orthorhombic germanium monosulfide in #62, two-dimensional (2D) nanosheet, layer count 3 | vdW-DF-C09 | energy of cleavage 0.67 J/m²
TiSi4C5 in #160, point defect Si_{Ti}^0, 40 atoms per supercell | PBEsol | average displacement of first-nearest-neighbor atoms away from the defect site -0.094 Å | max. displacement of host atoms 0.131 Å
BaLa2HfO6 (barium lanthanum hafnium oxide) in #14, (0 0 1) surface, 4.4 Å thick film | SevenNet-l3i5+D3(BJ) (machine-learned potential) | E_surf 1.34 J/m²
TaWS4 (tantalum tungsten sulfide) in #8, two-dimensional (2D) nanosheet, 1L | rev-vdW-DF2 | DOS near E_F (about ±0.2 eV) 0.386 states/eV per atom
RuGe (ruthenium germanide) in #221, point defect Pd_{Ru}, sublattice concentration 1/16 | optB88-vdW | net spin magnetic moment per cell 0.001 μB | largest atomic spin magnetic moment 0.000 μB
wurtzite tin carbide, (11-20) surface, H-capped slab of thickness 3.5 Å | PET-OMat-S (machine-learned potential) | surface energy γ relative to the bulk crystal and gas-phase H2 -0.304 J/m²
Al5As2Sb3 in I-4m2, (100) surface, 6.3 Å film | PBEsol | E_surf 0.71 J/m²
Ga3AsN2 in #36, point defect F_{i}^0, 36 atoms per supercell | PBEsol | net spin magnetic moment per cell 1 μB | largest atomic spin magnetic moment 0.206 μB